formula & symmetry & case & experiment & method & remark & electron effective mass [m0] \\
\hline
C4Br4S3 & P-1 & - & - & HSE06+D3 & doubtful & 1.86 \\
monoclinic barium zirconium sulfide BaZrS4 & C2/c & - & - & r2SCAN meta-GGA & - & 1.94 \\
AgAlGeS4 & I-4 & +2% uniaxial strain along [001] & - & r2SCAN meta-GGA & doubtful & 1.08 \\
monoclinic C4H4Cl2HgN2O & P21/c & at a pressure of 6 GPa & - & DFT-LDA & - & 1.39 \\
monoclinic barium manganese bismuth oxide BaMnBi2O8 & C2/m & - & - & r2SCAN meta-GGA & doubtful & 0.46 \\
tetragonal Ga2 Se4 Te1 & I4/m & +1% strain applied along the [001] axis & - & GLLB-SC & - & 0.26 \\
rhombohedral As1 B2 P1 & R3m & +2.4% (10-10) biaxial strain, out-of-plane dimension fixed & - & r2SCAN-L & - & 0.32 \\
tetradymite-type Bi2Se2Te & - & ε = +3.6% along [0001], all other strain components zero & - & r2SCAN+D3(BJ) & - & 0.16 \\
Sn2SeTe & Cm & -1% uniaxial strain along [100] & - & rev-vdW-DF2 & - & 0.17 \\
PbSn4O9 & C2 & - & - & r2SCAN+rVV10 & - & 1.40 \\
tetragonal strontium tin oxide & I4/mcm & - & - & r2SCAN meta-GGA & - & 0.30 \\
trigonal Al3 Ca3 Nb1 O14 Sn2 & P321 & - & - & DFT (PBEsol) & - & 0.51 \\
monoclinic C2H4N2Se2 & P21/c & - & - & HISS+SOC & - & 1.03 \\
trigonal cesium magnesium iridium chloride CsMgIrCl6 & P312 & - & - & HSEsol & doubtful & 4.39 \\
trigonal zirconium tin platinum sulfide ZrSnPtS6 & P3m1 & - & - & r2SCAN+D3(BJ) & - & 0.59 \\
tetragonal CHN & - & at a pressure of 4 GPa & - & HSE06+D3 & - & 1.21 \\
LaTaO4 & P-4m2 & - & - & DFT (PBEsol) & - & 0.81 \\
triclinic Br1 Cl1 I1 Y1 & P-1 & ε = +1% along [010], all other strain components zero & - & r2SCAN+D3(BJ) & - & 1.30 \\
LiAg2NbSe4 & P-42m & - & - & AM05 & - & 1.19 \\
triclinic Ba1 O12 S4 Sc2 & P-1 & - & - & mBJ & - & 2.77 \\
CdAl2SiO6 & R3 & - & - & r2SCAN meta-GGA & - & 0.39 \\
rhombohedral B2 O6 Pt1 Sr1 & R-3 & (0001) biaxial strain, ε = -2.4% & - & DFT (PBEsol) & - & 2.41 \\
monoclinic C4 O1 S5 & Pc & - & - & rVV10 & - & 1.62 \\
tetragonal Ag1 Cs5 O2 Te1 & P4/mmm & - & - & GAM & - & 0.47 \\
tetragonal Ge1 Hf2 O8 Si1 & I-4m2 & - & - & HSE06 hybrid DFT & - & 0.56 \\
SbN9 & R-3 & - & - & rev-vdW-DF2 & - & 2.50 \\
Zr3Si2GeN8 & Cm & at 10 GPa & - & DFT (PBEsol) & - & 0.31 \\
hexagonal tungstia & P6/mmm & (11-20) biaxial strain, ε = +2% & unstrained WO3 (P21/c): electron mass 0.9 m_e (298 K, approximate value) & DFT (PBEsol) & - & 0.25 \\
Ga5AlP3As3 & P3m1 & - & - & DFT-LDA & - & 0.08 \\
LiLa2O3H & Immm & +1.5% shear strain between [100] and [010] & - & r2SCAN meta-GGA & - & 0.67 \\
monoclinic Na2 Sb1 Te4 Y1 & P2/m & - & - & N12-SX & doubtful & 0.20 \\
trigonal uranium bismuth oxide UBi2O6 & P-3m1 & (0001) biaxial strain, ε = +1% & - & DFT (PBEsol) & - & 4.31 \\